Calculated properties

When Be$_{6}$SiO$_{8}$ (Pmn2$_{1}$) is calculated with r²SCAN, the theoretical density is 3.05 g/cc, the ΔE vs. competing phases is 50 meV atom⁻¹ and the cohesive energy per atom is 6.29 eV atom⁻¹.
When Pd$_{5}$Au$_{2}$O$_{8}$ (C2/m) is calculated with r²SCAN, the theoretical density is 8.79 g/cc, the ΔE vs. competing phases is 41 meV atom⁻¹ and the cohesive energy per atom is 3.73 eV atom⁻¹.
We ran GGA-PBEsol on V$_{2}$CrFe (Fm-3m) and found that its theoretical density is 7.54 g/cc, its ΔE vs. competing phases is -21 meV atom⁻¹ and its density of states at the Fermi level is 0.37 per eV per atom.
We ran r²SCAN on Ir2B (P63/mmc) and found that its theoretical density is 18.50 g/cc, its ΔE vs. competing phases is 38 meV atom⁻¹, its cohesive energy per atom is 6.98 eV atom⁻¹ and its density of states at the Fermi level is 0.57 per eV per atom.